Ge3PO4F3 [P1] | HSE06 | calculated energy gap: 5.45 eV
Hf3SeS5 [R3] | r2SCAN+D3(BJ) | density ρ: 6.244 g cm⁻³ | average nearest-neighbor distance: 2.552 Å | a-axis lattice constant: 6.320 Å | cell length c: 17.87 Å | average distance from the Hf site to its 6 nearest neighbors: 2.561 Å
K4Cu4SeS3 [Imm2], -1.2% biaxial strain in the (010) plane | HSE06 | maximum first-shell Cu–neighbour separation r_max: 2.397 Å | strain along the (010) plane normal: 0.646 %
ordered Zn0.75Cd0.25O [Pm-3m] | LDA | heat of formation: -1.39 eV atom⁻¹
ordered Nb0.4Ta0.6 [C2/m] | HSE06 | V/N: 18.0 A^3/atom
SrLaKSSe2 [Cmcm] | HSE06 | V/N: 60.9 A^3/atom
CaGeSi [Imma] | r²SCAN | heat of formation: -0.26 eV atom⁻¹
Hf2V3Pt [R-3m] | PBEsol | heat of formation: -0.46 eV atom⁻¹